Computed values

Sb2O2Te (I4/mmm, #139) | PBEsol | energy of formation: -0.83 eV per atom
WCo2Ni (P4/mmm, #123) | PBEsol | energy of formation: -0.07 eV per atom
SrAg2GaGe (I4mm) | PBEsol | energy of formation: -0.37 eV per atom
Ti6Mo2CuNi3 (I4mm, #107) | MS-B86bl (remark: doubtful: it includes the strain energy of another functional's geometry) | energy of formation: -0.25 eV per atom
Na2ScInBr6 (R3, #146) | PBEsol | energy of formation: -1.55 eV per atom
NaAlSnTe4 (I-4) | PBEsol | energy of formation: -0.38 eV per atom
Fe2Pt3Ni (C2/m, #12) | N12 | energy of formation: -0.16 eV per atom
LuAsO4 (I41/a) | r2SCAN+D3(BJ) (remark: doubtful: it includes the strain energy of another functional's geometry) | energy of formation: -2.62 eV per atom
NbVW (P3m1) | MACE-MPA-0 (machine-learned potential) | energy of formation: -0.01 eV per atom
TiNb3C2N2 (I4/mmm, #139) | r2SCAN+SOC (remark: doubtful: it includes the strain energy of another functional's geometry) | energy of formation: -1.09 eV per atom
La3Y3In2GaGe3 (C2, #5) | r2SCAN | energy of formation: -0.80 eV per atom
ScAuPtZn (F-43m, #216) | LDA | energy of formation: -0.78 eV per atom
Ca3SbBrCl2 (P4/mmm) | PBEsol | energy of formation: -1.87 eV per atom
Hg2SnPbP4 (I-4, #82) | vdW-DF-C09 | energy of formation: 0.05 eV per atom
Bi3PS2 (Immm, #71) | LDA | energy of formation: -0.10 eV per atom
BaCuSi2 (R-3m, #166) | LDA | energy of formation: -0.34 eV per atom
CuAu2AsSe4 (I-42m, #121) | optB88-vdW (remark: doubtful: it includes the strain energy of another functional's geometry) | energy of formation: 0.06 eV per atom
TaSiC2 (Pmn21, #31) | PBEsol | energy of formation: 0.08 eV per atom
InSbTe3 (Cmc21, #36) | r2SCAN+D3(BJ)-ATM | energy of formation: -0.26 eV per atom
Y6Si3Te2S (C2/m, #12) | optB88-vdW (remark: doubtful: it includes the strain energy of another functional's geometry) | energy of formation: -1.25 eV per atom
Cs2PbBr6 (Fm-3m, #225) | HSE06 | energy of formation: -1.27 eV per atom
MgPo (F-43m, #216) | r2SCAN | energy of formation: -0.78 eV per atom
Y3AlSb4 (R3m, #160) | SevenNet-0 (machine-learned potential) | energy of formation: -0.48 eV per atom
CaCrF6 (R-3) | vdW-DF-C09 (remark: doubtful: it includes the strain energy of another functional's geometry) | energy of formation: -3.14 eV per atom
ordered Sn0.125Ge0.125Si0.75 (Cm, #8) | SG4 | energy of formation: 0.07 eV per atom
Ag2Cu2TiTe4 (I-42m) | MS-PBEl (remark: doubtful: it includes the strain energy of another functional's geometry) | energy of formation: -0.30 eV per atom
MnTlAl2 (I4/mmm, #139) | HSE06 (remark: not the ground state) | energy of formation: 0.18 eV per atom
In2B5Sb7 (R3m, #160) | MACE-MPA-0 (machine-learned potential) | energy of formation: 0.33 eV per atom
thortveitite-type In2Ge2O7 (C2/m, #12) | HSE06 | energy of formation: -1.69 eV per atom
MgPd5P (P4/mmm) | PBEsol | energy of formation: -0.62 eV per atom
ScPd2InGa2 (P-3m1, #164) | N12 (remark: doubtful: it includes the strain energy of another functional's geometry) | energy of formation: -0.67 eV per atom
BaTiP2 (R-3m, #166) | OFR2 | energy of formation: -1.05 eV per atom